* InGaZnO4 quenched into the amorphous state at 3 K ps⁻¹, Ga atom (bonded to 4 O; 2.65 Å from the defect) at interstitial H (charge -1; as H on metal; nearest metals Ga at 1.7 Å, Zn at 1.9 Å, Ga at 2.4 Å, Ga at 2.6 Å and Ga at 3.2 Å): r²SCAN (remark: not checked against measurements; a learned potential made the glass; usually not the lowest form at this charge; without the cell's charged background, about 0.2 eV higher per unit of positive charge; with the core hole its sign may differ) Ga 1s binding energy shift in the initial-state approximation, relative to the Ga mean in the pristine film 0.18 eV, Ga 1s binding energy shift without final-state effects, relative to the same atom in the absence of the defect -0.05 eV
* In-Ga-Zn oxide (amorphous, 1:3:2 metal atomic ratio), Ga atom (bonded to 4 O; 3.35 Å from the defect) at an O vacancy (charge +2; the missing O was bonded to 1 Ga and 2 Zn; nearest metals Zn at 2.4 Å, Zn at 2.6 Å, Ga at 2.8 Å, Ga at 3.4 Å and Ga at 3.4 Å): r²SCAN (remark: not checked against measurements; a learned potential made the glass; without the cell's charged background, about 0.2 eV higher per unit of positive charge; with the core hole its sign may differ) Ga 1s binding energy shift in the initial-state approximation, relative to the Ga mean in the pristine film 0.14 eV, Ga 1s binding energy shift without final-state effects, relative to the same atom in the absence of the defect -0.33 eV
* non-crystalline Ga-Zn oxide of metal composition Ga:Zn = 2:1, Ga atom (bonded to 4 O; 3.58 Å from the defect) at interstitial H (charge -1; as H on metal; nearest metals Ga at 1.7 Å, Ga at 1.8 Å, Ga at 3.2 Å, Ga at 3.3 Å and Ga at 3.6 Å): r²SCAN (remark: not checked against measurements; a learned potential made the glass; usually not the lowest form at this charge; includes a lasting rearrangement of the glass; without the cell's charged background, about 0.2 eV higher per unit of positive charge; with the core hole its sign may differ) Ga 1s binding energy shift in the initial-state approximation, relative to the Ga mean in the pristine film 0.09 eV, Ga 1s binding energy shift without final-state effects, relative to the same atom in the absence of the defect 0.05 eV
* In-Ga-Zn oxide (amorphous, 1:2:1 metal atomic ratio), Ga atom (bonded to 4 O; 3.18 Å from the defect) at interstitial H (charge +1; as a hydroxyl; nearest metals Ga at 2.3 Å, Zn at 2.4 Å, Ga at 2.5 Å, Zn at 2.7 Å and Ga at 2.9 Å): r²SCAN (remark: not checked against measurements; a learned potential made the glass; without the cell's charged background, about 0.2 eV higher per unit of positive charge; with the core hole its sign may differ) Ga 1s binding energy shift in the initial-state approximation, relative to the Ga mean in the pristine film -0.04 eV, Ga 1s binding energy shift without final-state effects, relative to the same atom in the absence of the defect 0.23 eV